DFT results

PBE predicts that Pb2GaNbO6 (P4/mmm) (-0.5% biaxial strain in the (100) plane) has a directional harmonic mean hole mass ⟨1/mh*⟩⁻¹ of 0.468 mₑ. mBJ gives PbWO5 (Pm) (on the lattice of HfWO5) (remark: doubtful) a directional harmonic mean hole mass ⟨1/mh*⟩⁻¹ of 2.391 mₑ.